formula & method & minimum atom–atom distance between film and substrate [Å] & dipole potential step across the interface [eV] \\
\hline
LaSb(100) deposited on ilmenite-type CaSnO$_{3}$(0001) & r²SCAN+rVV10 & 2.56 & 2.70 \\
LaMg(100) deposited on Sr$_{3}$Ti$_{2}$O$_{7}$(001) & r²SCAN+rVV10 & 2.29 & 1.24 \\
Fm-3m Cu(100) on Fm-3m LuN(100) & r²SCAN+rVV10 & 2.09 & 1.70 \\
CoPt(001) deposited on AlGaAs$_{2}$(001) [zincblende (100)] & r²SCAN+rVV10 & 2.32 & 0.0320 \\